DFT results

formula; case; theory; remark; upper-limit estimate of log10(k_∞ / s⁻¹) at T = 200 °C; upper-limit estimate of log10(k_∞ / s⁻¹) at T = 300 °C; upper-limit estimate of log10(k_∞ / s⁻¹) at T = 400 °C
the gas-phase reaction NiCl2(NCMe) → NiCl2 + MeCN; NCMe: acetonitrile; a collision-limit estimate on PBE0-D3(BJ); not checked against measurements; 5.4; 7.1; 8.3